Calculated properties

Task: estimate the r2SCAN+rVV10 result for cotunnite (lead(II) chloride) in Pnma.
Answer: density 5.96 g/cm³, energy above competing phases -756 meV/atom and cohesive energy 3.35 eV/atom
Measurements on PbCl2 (Pnma) find a density of 5.8 g/cm³ (cotunnite) and a cohesive energy of 2.74 eV per atom (heats of formation).

Task: estimate the r2SCAN+rVV10 result for CuBaTeF in P4/nmm.
Answer: density 6.39 g/cm³, energy above competing phases -12 meV/atom and cohesive energy 4.58 eV/atom

Task: estimate the r2SCAN+U result for Ho8Cr7TeO32 in I222.
Answer: density 6.10 g/cm³ and energy above competing phases 47 meV/atom

Q: What does r²SCAN give for In3Pt7 in C2/m?
A: The density is 17.21 g/cm³, the energy above competing phases is 38 meV/atom, the cohesive energy is 5.14 eV/atom and the states at Fermi level is 0.51 per eV per atom.

Q: What does r2SCAN+rVV10 give for TiS2 in R-3m?
A: The density is 2.93 g/cm³, the energy above competing phases is 27 meV/atom and the cohesive energy is 5.16 eV/atom.
Measurements on TiS2 (P-3m1) find a density of 3.21 g/cm³ (polycrystal) and a cohesive energy of 4.94 eV per atom (heats of formation).

Q: What does r2SCAN+rVV10 give for BaCrO4 in Pnma?
A: The density is 4.65 g/cm³, the energy above competing phases is -181 meV/atom and the cohesive energy is 5.50 eV/atom.
Experimentally, it has a density of 4.5 g/cm³ (hashemite).

Task: estimate the r2SCAN+rVV10 result for BiRhPu in Pnma.
Answer: density 13.50 g/cm³, energy above competing phases -44 meV/atom, cohesive energy 4.64 eV/atom and states at Fermi level 0.66 per eV per atom

Q: What does r2SCAN+U give for perovskite yttrium chromite?
A: The density is 5.73 g/cm³ and the energy above competing phases is -59 meV/atom.
As measured, it has a density of 5.746 g/cm³ (perovskite, from unit-cell volume).